Calculated properties

Q: What does strained cells' levels (r²SCAN, without spin-orbit coupling) give for GaGe2SbTe6 [P-31c]?
A: The hole deformation potential is 1.6 eV.

Task: estimate the strained cells' levels (r²SCAN, without spin-orbit coupling) result for BeGeN2 [P4_12_12].
Answer: hole deformation potential 1.8 eV

Task: estimate the strained cells' levels (r²SCAN, without spin-orbit coupling) result for Zn2AuGaTe4 [I-42m] (temperature: 600, bands: hse06, carriers: holes, doping: 19).
Answer: hole deformation potential 2.2 eV

Q: What does strained cells' levels (r²SCAN, without spin-orbit coupling) give for LiZr2RhIrCuSn2 [R3m]?
A: The hole deformation potential is 1.3 eV.

Task: estimate the strained cells' levels (r²SCAN, without spin-orbit coupling) result for Ag2ZnSiTe4 [I-4] (temperature: 600, bands: hse06, carriers: holes, doping: 19).
Answer: hole deformation potential 2.4 eV

Task: estimate the strained cells' levels (r²SCAN, without spin-orbit coupling) result for ordered PbSb0.25P0.75 [P-3] (temperature: 600, bands: hse06, carriers: holes, doping: 19).
Answer: hole deformation potential 1.6 eV

Q: What does strained cells' levels (r²SCAN, without spin-orbit coupling) give for Cu2ZnSiSe2S2 [C2]?
A: The hole deformation potential is 1.6 eV.

Task: estimate the strained cells' levels (r²SCAN, without spin-orbit coupling) result for ZnSb2 [P4_12_12] (temperature: 600, bands: hse06, carriers: holes, doping: 19).
Answer: hole deformation potential 1.2 eV

Q: What does strained cells' levels (r²SCAN, without spin-orbit coupling) give for Ba3Bi2 [Pnma] (temperature: 300, bands: hse06, carriers: holes, doping: 19)?
A: The hole deformation potential is 2.5 eV.

Task: estimate the strained cells' levels (r²SCAN, without spin-orbit coupling) result for chalcopyrite silver indium telluride.
Answer: hole deformation potential 2.8 eV

Q: What does strained cells' levels (r²SCAN, without spin-orbit coupling) give for YAgSe2 [P3m1] (temperature: 900, bands: hse06, carriers: holes, doping: 19)?
A: The hole deformation potential is 1.7 eV.

Task: estimate the strained cells' levels (r²SCAN, without spin-orbit coupling) result for MgCd2Sb6 [I4_122] (temperature: 600, bands: hse06, carriers: holes, doping: 19).
Answer: hole deformation potential 0.8 eV

Q: What does strained cells' levels (r²SCAN, without spin-orbit coupling) give for Cu3TaTe4 (copper tantalum telluride) [P-43m] (temperature: 600, bands: hse06, carriers: holes, doping: 19)?
A: The hole deformation potential is 1.0 eV.

Task: estimate the strained cells' levels (r²SCAN, without spin-orbit coupling) result for ordered CdSb0.5As0.5 [P2_1/c] (temperature: 600, bands: hse06, carriers: holes, doping: 19).
Answer: hole deformation potential 1.5 eV

Q: What does strained cells' levels (r²SCAN, without spin-orbit coupling) give for AgIn(SeO4)2 [C2/m]?
A: The hole deformation potential is 4.4 eV.

Q: What does strained cells' levels (r²SCAN, without spin-orbit coupling) give for Ga2Te5 (digallium pentatelluride) [Cmc2_1] (temperature: 600, bands: hse06, carriers: holes, doping: 19)?
A: The hole deformation potential is 1.9 eV.

Task: estimate the strained cells' levels (r²SCAN, without spin-orbit coupling) result for AgAlGeSe4 [I-4] (temperature: 600, bands: hse06, carriers: holes, doping: 19).
Answer: hole deformation potential 1.2 eV

Task: estimate the strained cells' levels (r²SCAN, without spin-orbit coupling) result for Cu2TiSe3 [Pmmn] (temperature: 600, bands: hse06, carriers: holes, doping: 19).
Answer: hole deformation potential 1.6 eV

Task: estimate the strained cells' levels (r²SCAN, without spin-orbit coupling) result for Cs4NbInP4 [I222] (temperature: 900, bands: hse06, carriers: holes, doping: 19).
Answer: hole deformation potential 1.1 eV

Task: estimate the strained cells' levels (r²SCAN, without spin-orbit coupling) result for Na2Ni3O7 [P-1] (temperature: 600, bands: hse06, carriers: holes, doping: 19).
Answer: hole deformation potential 1.8 eV

Task: estimate the strained cells' levels (r²SCAN, without spin-orbit coupling) result for Se8S [P2/c] (temperature: 600, bands: hse06, carriers: holes, doping: 19).
Answer: hole deformation potential 1.0 eV

Task: estimate the strained cells' levels (r²SCAN, without spin-orbit coupling) result for AgGa5S8 [P-42m].
Answer: hole deformation potential 2.4 eV

Q: What does strained cells' levels (r²SCAN, without spin-orbit coupling) give for ordered AuIn0.5Ga0.5Te2 [I222] (temperature: 600, bands: hse06, carriers: holes, doping: 19)?
A: The hole deformation potential is 2.2 eV.

Task: estimate the strained cells' levels (r²SCAN, without spin-orbit coupling) result for PdSnS [P2_13] (temperature: 600, bands: hse06, carriers: holes, doping: 19).
Answer: hole deformation potential 2.2 eV

Task: estimate the strained cells' levels (r²SCAN, without spin-orbit coupling) result for NaInSb2 [P2_1].
Answer: hole deformation potential 0.8 eV

Task: estimate the strained cells' levels (r²SCAN, without spin-orbit coupling) result for ordered Mg0.25Hg0.5Cd0.25Te [I-42m].
Answer: hole deformation potential 1.7 eV

Q: What does strained cells' levels (r²SCAN, without spin-orbit coupling) give for YAuTe2 [P3m1] (temperature: 900, bands: hse06, carriers: holes, doping: 19)?
A: The hole deformation potential is 2.3 eV.

Task: estimate the strained cells' levels (r²SCAN, without spin-orbit coupling) result for NaBaCdBi [F-43m] (temperature: 300, bands: hse06, carriers: holes, doping: 19).
Answer: hole deformation potential 0.8 eV

Task: estimate the strained cells' levels (r²SCAN, without spin-orbit coupling) result for BeTe (beryllium telluride) [P6_3mc].
Answer: hole deformation potential 2.7 eV

Task: estimate the strained cells' levels (r²SCAN, without spin-orbit coupling) result for KBiTi2O6 [I4mm] (temperature: 300, bands: hse06, carriers: holes, doping: 19).
Answer: hole deformation potential 1.0 eV

Q: What does strained cells' levels (r²SCAN, without spin-orbit coupling) give for K4ZnBi2 [R-3m] (temperature: 600, bands: hse06, carriers: holes, doping: 19)?
A: The hole deformation potential is 1.1 eV.

Task: estimate the strained cells' levels (r²SCAN, without spin-orbit coupling) result for ordered Ga0.25Al0.75Sb [P-43m].
Answer: hole deformation potential 2.2 eV